{"compound": "Se", "space_group": "P3₁21", "system": "+2% strain along the [112̄0] axis, no transverse cell relaxation", "method": "PBE+D3(BJ)", "mean distance to the closest neighbouring atom [Å]": 2.440, "minimum distance from Se to its nearest neighbors [Å]": 2.440, "longest center-to-vertex distance in the Se coordination polyhedron [Å]": 2.444}
{"compound": "Ge₈S₃Se₄Te", "space_group": "Pm", "system": "[001]–[010] shear strain: +4.5%", "method": "rev-vdW-DF2", "mean distance to the closest neighbouring atom [Å]": 2.531, "minimum distance from Ge to its nearest neighbors [Å]": 2.436, "longest center-to-vertex distance in the Ge coordination polyhedron [Å]": 2.808}
{"compound": "PbAl₂CGe", "space_group": "P3m1", "method": "DFT-PBE", "remark": "doubtful", "mean distance to the closest neighbouring atom [Å]": 2.362, "unit-cell edge length c [Å]": 9.544, "mean distance d_avg of the 15 nearest atoms from the Pb site [Å]": 3.491}
{"compound": "FeAl₂", "space_group": "I4/mmm", "system": "fixed RuAl₂ cell", "method": "DFT-PBEsol", "mean distance to the closest neighbouring atom [Å]": 2.564, "mean distance d_avg of the 14 nearest atoms from the Fe site [Å]": 2.773}
{"compound": "LiSi₂C₄", "space_group": "Amm2", "system": "fixed LiGe₂C₄ cell", "method": "DFT-PBE", "mean distance to the closest neighbouring atom [Å]": 1.728, "mean distance d_avg of the 4 nearest atoms from the Si site [Å]": 2.251}
{"compound": "MgZnSc₄O₈", "space_group": "F4̄3m", "system": "fixed MgZnGa₄O₈ cell", "method": "DFT-PBEsol", "mean distance to the closest neighbouring atom [Å]": 1.943, "mean distance d_avg of the 6 nearest atoms from the Sc site [Å]": 2.032}
{"compound": "WS₂", "system": "free-standing 2D crystal", "method": "DFT-PBEsol", "mean distance to the closest neighbouring atom [Å]": 2.401, "thickness d from the bottommost to the topmost atom [Å]": 3.137, "a [Å]": 3.149, "mean distance d_avg of the 3 nearest atoms from the S site [Å]": 2.401}
{"compound": "WPt", "space_group": "Pmma", "system": "fixed WAg cell", "method": "DFT (r2SCAN)", "mean distance to the closest neighbouring atom [Å]": 2.719, "mean distance d_avg of the 12 nearest atoms from the Pt site [Å]": 2.857}
{"compound": "Hf₃W₅N₈", "space_group": "Pmm2", "system": "fixed Hf₃Nb₅N₈ cell", "method": "DFT-PBEsol", "mean distance to the closest neighbouring atom [Å]": 2.175, "mean distance d_avg of the 6 nearest atoms from the W site [Å]": 2.182}
{"compound": "YTiO₃", "space_group": "Pm3̄m", "system": "fixed YAlO₃ cell", "method": "DFT-PBEsol", "mean distance to the closest neighbouring atom [Å]": 1.991, "mean distance d_avg of the 6 nearest atoms from the Ti site [Å]": 1.838}
{"compound": "PbCdSeTe", "space_group": "Amm2", "system": "fixed HgCdSeTe cell", "method": "DFT-PBEsol", "mean distance to the closest neighbouring atom [Å]": 2.750, "mean distance d_avg of the 5 nearest atoms from the Pb site [Å]": 2.863}
{"compound": "NaBiO₃", "space_group": "R3c", "system": "fixed NaNbO₃ cell", "method": "DFT-PBEsol", "mean distance to the closest neighbouring atom [Å]": 2.066, "mean distance d_avg of the 6 nearest atoms from the Bi site [Å]": 2.071}